r²SCAN+rVV10, against HSE06's band edges run on tin oxide (SnO) (Pmn21, No. 31), In at the Sn position finished: defect's deepest level, from the nearer band edge = 0.93 eV, dopant acceptor level above the valence-band top = 0.93 eV
r²SCAN+rVV10, against HSE06's band edges run on Re3Se4Br (P21/c), As on Se's site finished: defect's deepest level, from the nearer band edge = 0.71 eV, defect's donor level, below the conduction-band bottom = 1.90 eV, defect's acceptor level, above the valence-band top = 0.71 eV, defect's classical barrier to capture = 4.12 eV, peak energy of the acceptor's emission = 1.32 eV
r²SCAN, against HSE06's band edges run on strontium tin oxide (Sr4Sn4O11) (P1, No. 1), Al at an interstitial site finished: defect's deepest level, from the nearer band edge = 0.85 eV
a hydrogen-like model (on r²SCAN+rVV10's band mass) run on zinc indium tin arsenide (ZnIn2SnAs4) (I-42m, No. 121), H at an interstitial site (remark: a hydrogen-like estimate) finished: defect's deepest level, from the nearer band edge = 0.00 eV, defect's donor level, below the conduction-band bottom = 0.00 eV
a hydrogen-like model (on r²SCAN+rVV10's band mass) run on indium phosphide (InP), Zn at the In position (remark: a hydrogen-like estimate) finished: defect's deepest level, from the nearer band edge = 0.05 eV, Zn's acceptor level above the valence-band top = 0.05 eV
r²SCAN, against HSE06's band edges run on α-Si3N4 (P31c), Mg on Si's site finished: defect's deepest level, from the nearer band edge = 1.91 eV, peak of the defect's emission = 3.41 eV, defect's classical barrier to capture = 3.55 eV
r²SCAN, against HSE06's band edges run on silver bismuth tungsten oxide (AgBiW2O8) (C2/m, No. 12), N at the O position finished: defect's deepest level, from the nearer band edge = 1.02 eV, dopant acceptor level above the valence-band top = 1.02 eV
r²SCAN, against HSE06's band edges run on yttrium tantalum nitride (YTa3N6) (P21/m, No. 11), C at an interstitial site finished: defect's deepest level, from the nearer band edge = 0.33 eV
r²SCAN+rVV10, against HSE06's band edges run on Na3YBr6 (P21/c), interstitial H finished: defect's deepest level, from the nearer band edge = 2.58 eV, defect's donor level, below the conduction-band bottom = 2.58 eV, defect's acceptor level, above the valence-band top = 2.97 eV, formation energy of interstitial H⁺ at the valence-band top = -0.61 eV
r²SCAN+rVV10, against HSE06's band edges run on AsS (Pbcn, No. 60), H at an interstitial site finished: defect's deepest level, from the nearer band edge = 0.40 eV, defect's donor level, below the conduction-band bottom = 0.40 eV, defect's acceptor level, above the valence-band top = 0.81 eV, formation energy of interstitial H⁺ at the valence-band top = 0.67 eV
a hydrogen-like model (on r²SCAN's band mass) run on SnBeAsP (Cc, No. 9), Li at the Be position (remark: a hydrogen-like estimate) finished: defect's deepest level, from the nearer band edge = 0.03 eV, dopant acceptor level above the valence-band top = 0.03 eV
r²SCAN+rVV10, against HSE06's band edges run on NbSeF9 (R3), As on Se's site finished: defect's deepest level, from the nearer band edge = 3.17 eV, defect's donor level, below the conduction-band bottom = 3.17 eV, defect's acceptor level, above the valence-band top = 3.88 eV, defect's classical barrier to capture = 0.26 eV, peak energy of the acceptor's emission = 1.49 eV
a hydrogen-like model (on r²SCAN's band mass) run on copper phosphide (Cu2P7) (C2/m, No. 12), Si at the P position (remark: a hydrogen-like estimate) finished: defect's deepest level, from the nearer band edge = 0.04 eV, dopant acceptor level above the valence-band top = 0.04 eV
a hydrogen-like model (on r²SCAN+rVV10's band mass) run on wurtzite InSb, Cd at the In position (remark: a hydrogen-like estimate) finished: defect's deepest level, from the nearer band edge = 0.03 eV, Cd's acceptor level above the valence-band top = 0.03 eV
r²SCAN+rVV10, against HSE06's band edges run on MoSCl (F-43m, No. 216), H at an interstitial site finished: defect's deepest level, from the nearer band edge = 0.53 eV, defect's donor level, below the conduction-band bottom = 0.53 eV, defect's acceptor level, above the valence-band top = 1.33 eV, formation energy of interstitial H⁺ at the valence-band top = 1.06 eV
r²SCAN, against HSE06's band edges run on B3 AlP, Si at the P position finished: defect's deepest level, from the nearer band edge = 0.94 eV, defect's acceptor level, above the valence-band top = 0.94 eV, defect's classical barrier to capture = 0.69 eV, peak energy of the acceptor's emission = 0.99 eV
r²SCAN+rVV10, against HSE06's band edges run on In3CuAs2Se2 (P-4m2, No. 115), Al at an interstitial site finished: defect's deepest level, from the nearer band edge = 0.07 eV
r²SCAN, against HSE06's band edges run on bixbyite In2O3 (Ia-3, No. 206), vanadium at the In position finished: defect's deepest level, from the nearer band edge = 0.93 eV, peak of the defect's emission = 1.01 eV, defect's classical barrier to capture = 0.39 eV
a hydrogen-like model (on r²SCAN+rVV10's band mass) run on ordered CdTe0.875Se0.125 (F-43m, No. 216), Be at an interstitial site (remark: a hydrogen-like estimate) finished: defect's deepest level, from the nearer band edge = 0.06 eV
r²SCAN, against HSE06's band edges run on YGG (Ga5Y3O12), Be at an interstitial site finished: defect's deepest level, from the nearer band edge = 0.56 eV
r²SCAN+rVV10, against HSE06's band edges run on barium bismuth oxide (BaBi2O4) (C2/m, No. 12), Fe at an interstitial site finished: defect's deepest level, from the nearer band edge = 1.43 eV